First-principles data

r²SCAN+D3(BJ) gives cubic Li2O (space group Fm-3m) a theoretical E_g of 5.75 eV. When it is measured, the band gap is 8.0 eV (single crystal).
DFT (PBE) predicts that IrCo2Ni (space group P4/mmm) (at 12 GPa) has a theoretical E_g of 0.00 eV.
DFT (PBEsol) gives tetragonal WNbCo6 (space group P4/mmm) (ε_biax = +1.2% in the (001) plane) a theoretical E_g of 0.00 eV.
GW (G0W0@PBE) gives trigonal GaAl2B3N6 (space group P3m1) ([11-20]–[1-100] shear strain: +4.5%) a theoretical E_g of 4.70 eV.
HSE06@PBE gives CuAu-ordered In0.5Ga0.5P (ε_biax = +3% in the (001) plane) a theoretical E_g of 1.20 eV. Measurements on unstrained In0.5Ga0.5P (phase not stated) find a band gap of 1.8 eV.
r2SCAN meta-GGA predicts that quartz-type BPO4 (space group P3121) has a theoretical E_g of 7.92 eV.
DFT-LDA gives AlInO3 (space group R3c) (-1.5% uniaxial strain along [11-20]) a theoretical E_g of 2.62 eV.
DFT (PBE) predicts that tetragonal CrZr2N3 (space group I4/mmm) has a theoretical E_g of 0.00 eV.